When the Mn_Ga-H_i associate in wurtzite gallium mononitride (charge +1, spin 2, about Cs symmetry, nucleus: Ga with 4 N at 1.94 to 2.02 Å, 4.45 Å from the atom with the most spin) is calculated with PBEsol on HSE06 geometries (remark: the isotropic part lacks core polarization), the isotropic ⁶⁹Ga hyperfine coupling a is 26.3 MHz and the axial ⁶⁹Ga hyperfine coupling b (A∥ = a + 2b) is 2.41 MHz.

We ran hybrid DFT (HSE06) on the Ca_Ga-V_O associate in β-gallium sesquioxide [C2/m, #12] (charge +2, spin 1/2, on the Ga site with 4 O at a mean 1.84 Å and the O site with 3 Ga at a mean 1.91 Å, about C1 symmetry, nucleus: Ga with 4 O at 1.82 to 1.85 Å, 3.33 Å from the atom with the most spin) (remark: the isotropic part lacks core polarization) and found that its isotropic ⁶⁹Ga hyperfine coupling a is -14.0 MHz and its axial ⁶⁹Ga hyperfine coupling b (A∥ = a + 2b) is 0.47 MHz.

When the Mg_Ga-Mg_Ga associate in zinc-blende gallium monophosphide [F-43m, #216] (charge -1, spin 1/2, about C2v symmetry, nucleus: Ga with 4 P at 2.35 to 2.37 Å, 5.97 Å from the atom with the most spin, mean of 2 alike) is calculated with DD-PBE0 on HSE06 geometries (remark: probably depends on the cell's size; rough, as it's sensitive to the k-mesh; the isotropic part lacks core polarization), the isotropic ⁶⁹Ga hyperfine coupling a is -11.3 MHz and the axial ⁶⁹Ga hyperfine coupling b (A∥ = a + 2b) is 4.14 MHz.

When W_i in zinc-blende gallium monoarsenide (charge +3, spin 3/2, about Td symmetry, nucleus: Ga with 4 As at 2.43 to 2.51 Å, 4.73 Å from the atom with the most spin, mean of 12 alike) is calculated with PBEsol on HSE06 geometries (remark: the isotropic part lacks core polarization), the isotropic ⁶⁹Ga hyperfine coupling a is 4.77 MHz and the axial ⁶⁹Ga hyperfine coupling b (A∥ = a + 2b) is 0.49 MHz.